Computed values

At the MS-B86bl level, GaCl2I [P-1] (at 2 GPa) shows a calculated smallest direct gap of 3.481 eV.
According to optB88-vdW, monoclinic AgSb [P2₁/m] has a calculated energy band gap of 0.0 eV.
At the r2SCAN+D3(BJ)-ATM level, ε1-Cu3Ge [Pmmn] (-1% uniaxial strain along [001]) shows a DOS near EF (about ±0.2 eV) of 0.257 states/eV per atom, a strain-induced change in total energy of 0.320 meV/atom and a uniaxial normal stress (compression negative) of -1.086 GPa.
At the LDA level, trigonal InGa₃P₂As₂ [P3m1] (at 4 GPa) shows a volume per atom of 21 Å3/atom.
According to LDA, Fe2CoIr6 [P-31m] has a volume per atom of 13 Å3/atom.
According to r2SCAN+D3(BJ)-ATM, orthorhombic strontium hafnate [Cmcm] (on the lattice of SrPtO3) has a minimum optical phonon frequency ω_min at the Γ point (imaginary modes negative) of 56.61 1/cm, an average electronic part of the relative permittivity of 4.154 and a directionally averaged long-wavelength refractive index of 2.038.
At the PBEsol level, tetragonal BaZrIr [P4/nmm] (remark: doubtful) shows a c-axis Drude plasma frequency of 3.100 eV.
At the PBEsol level, rhombohedral Pb₅SSe₃Te [R3m] shows a B0 of 53 GPa.
At the Stillinger-Weber (force field) level, Cd5S2Se3 [R3m] (+0.5% biaxial strain in the (0001) plane) shows a strain-induced change in total energy of 0.507 meV/atom and an average in-plane stress (tensile positive) of 0.607 GPa.
According to GW (G0W0@PBEsol), rhombohedral ordered In₀.₂₅Al₀.₇₅P [R3m] has a calculated energy band gap of 1.7 eV.
According to r2SCAN, elpasolite-type Cs₂KAgF₆ (remark: doubtful: the cells may be in different spin or electronic states, so their differences needn't come from the stated change; without LO-TO splitting) has a top zone-centre optical mode of 449 1/cm.
According to PBEsol, trigonal RbZnInBr₆ [P312] has an elastic Debye temperature θD of 127.2 K.
At the LDA level, Si4C3Ge [P-43m] (remark: doubtful: the k-mesh, or the interpolation on it, may be too coarse) shows a DOS near EF (about ±0.2 eV) of 0.141 states/eV per atom.
At the HSE06 level, Cu2ZnHfS2Te2 [Fmm2] (at 4 GPa) shows a calculated smallest direct gap of 1.456 eV.
At the PET-OMAD-S (machine-learned potential) level, trigonal TaSi₅C₆ [P3m1] shows a ΔHf of -0.1 eV per atom.
According to PET-OMat-S (machine-learned potential), MnNiIrPt [Pmmm] has a minimum optical phonon frequency ω_min at the Γ point (imaginary modes negative) of 117.2 1/cm.